Simulation summary

Task: estimate the rev-vdW-DF2 result for Ru(dmbd)(CO)3(ads) → Ru(CH3C(CH2)C(CH2)CH2)(CO)3(ads) + H(ads) on Ru(10-15) bearing 5.9 NH per square nanometre (1.69 nm² cell, dmbd: 2,3-dimethylbutadiene) (remark: this method missed its lab check on clean surfaces' barriers; the layer rearranges into a higher form than its reference, and a lower one may exist; an adsorbed state may be short-lived; the barrier may be far too high, as the path may not begin at the reactant's lowest pose; the search may have missed a lower arrangement of the layer; further bonds break past the saddle).
Answer: forward activation barrier from the adsorbed reactant 0.37 eV

Task: estimate the rev-vdW-DF2 result for MoO2I2(ads) → MoOI2(ads) + O(ads) on Mo(321) at an O precoverage of 10.8 nm⁻² (1.11 nm² of surface per periodic cell) (remark: this method missed its lab check on clean surfaces' barriers; the layer rearranges into a higher form than its reference, and a lower one may exist; it may split as it lands; the barrier may be far too high, as the path may not begin at the reactant's lowest pose; the saddle has no imaginary mode on a rigid slab).
Answer: forward activation barrier from the adsorbed reactant 1.11 eV

Q: What does rev-vdW-DF2 give for the decomposition of SiH2I2* to SiHI2* + H* over silicon-terminated CoSi2(111) with preadsorbed chlorine (9.0 atoms/nm²) (1.12 nm² of surface per periodic cell) (remark: this method missed its lab check on clean surfaces' barriers; the surface itself rearranges; the layer rearranges into a higher form than its reference, and a lower one may exist; may include a further rebuilding of the surface)?
A: The forward activation barrier from the adsorbed reactant is 2.11 eV, the Ea,rev (from separately adsorbed products) is 1.00 eV and the saddle-point energy with respect to the gaseous reactant is 1.73 eV.

Q: What does r2SCAN+rVV10//rev-vdW-DF2 give for ring-opening reaction of cyclo[C(CHCH)CHCHCHCH]* to adsorbed CHCHCHCHCCHCH over Rh(100) (remark: the same calculation in rev-vdW-DF2 missed its lab check)?
A: The forward activation barrier from the adsorbed reactant is 1.04 eV.

Task: estimate the rev-vdW-DF2 result for the reaction HCOOH* → HCO* + OH* on Ir(211) precovered with 12.8 F per nm² (1.09 nm² cell) (remark: this method missed its lab check on clean surfaces' barriers; the barrier may be too high, as the path starts above the reactants' lowest state; the layer rearranges into a higher form than its reference, and a lower one may exist).
Answer: forward activation barrier from the adsorbed reactant 1.81 eV, saddle-point energy with respect to the gaseous reactant 0.66 eV and difference in gas-referenced transition-state energy between the covered and clean surfaces (covered − clean) 1.29 eV